When the band of the skeletal bend at N bonded to two C and Hf (mixed with the skeletal bend at Hf bonded to N and four O; one mode per cell) at the reacting site before the step O-Hf(NEtMe)(OH)2* + H2O → O-Hf(OH)3* + HNEtMe (earlier: Hf(NEtMe)4 binds at O-H and loses NEtMe as HNEtMe, then H2O replaces the grafted group's NEtMe with OH, releasing HNEtMe (twice)) on low-cristobalite SiO₂(101) (single-silanol coverage: 4.9 nm⁻²) (cell covering 1.6 square nanometres) is calculated with r2SCAN+rVV10, the contrib. of named motion to band is 41 %.